First-principles data

At the r²SCAN+U level, Mn3 O6 W1 (No. 148) shows a magnetisation μ₀M with spins free to rotate of 0.00 T and a stabilization energy of the lowest collinear or noncollinear state relative to the ferromagnet of 14 meV per magnetic atom.
At the r2SCAN level, Fe2MnAl (I4/mmm) shows a magnetisation μ₀M with spins free to rotate of 0.00 T.
At the r2SCAN level, spinel ZnCr2S4 (Fd-3m) shows a magnetisation μ₀M with spins free to rotate of 0.00 T and a stabilization energy of the lowest collinear or noncollinear state relative to the ferromagnet of 1 meV per magnetic atom.
According to r2SCAN, Fe1 Lu1 O4 Zn1 (No. 160) has a magnetisation μ₀M with spins free to rotate of 0.00 T and a stabilization energy of the lowest collinear or noncollinear state relative to the ferromagnet of 270 meV per magnetic atom.